Calculated properties

| Compound | Symmetry | Method | Result |
|---|---|---|---|
| monoclinic Cu₂ZnGeTe₂Se₂ | C2 | the study of doping limits (r²SCAN+rVV10, against HSE06's band edges) | n-type doping limit below the conduction-band bottom 0.48 eV; p-type doping limit above the valence-band top -0.13 eV |
| Na3GeTaSi3O12 | Cc | HSE06 | formation energy -2.53 eV/atom |
| orthorhombic In₃PTe₃ | Pmn2₁ | HSE06 | computed band gap 0.58 eV |
| monoclinic RbAgBi₂O₄ | C2/m | HSE06 | computed band gap 2.99 eV |